Simulation summary

## lithium samarium oxide (LiSmO2) (Pnma)
PBE results
volume: 13.6 Å³/atom

## thallium tantalum selenide (TlTaSe3) (P63mc)
r2SCAN+rVV10 results
density: 7.70 g/cm³
energy above competing phases: 54 meV/atom
cohesive energy: 4.47 eV/atom
states at Fermi level: 0.13 per eV per atom

## Ba3MgTa2O9 (P-3m1)
PBE results
density: 7.45 g/cm³
energy above competing phases: -52 meV/atom
cohesive energy: 6.45 eV/atom
lab value: density = 7.637 g/cm³ (perovskite, theoretical density from lattice constants)

## Be2SiON2 (Cmc21)
derived from r2SCAN and from AFQMC on cohesion (with the RPA's size correction) results
cohesive energy by AFQMC per volume: 0.761 eV/Å³

## NaBaGdWO6 (F-43m)
r2SCAN results
largest atomic moment: 6.83 μB
magnetisation: 0.56 T
lead of parallel spins over the best other order: 0.0 meV per magnetic atom

## NaTh3PSe5 (Pmn21)
r2SCAN+rVV10 results
theoretical band gap: 0.38 eV

## potassium chromium oxide (K2Cr2O5) (C2/m)
r2SCAN+U results
volume: 14.5 Å³/atom

## Ca2ReMnH6 (Fm-3m)
r2SCAN results
net magnetic moment: 0.00 μB/atom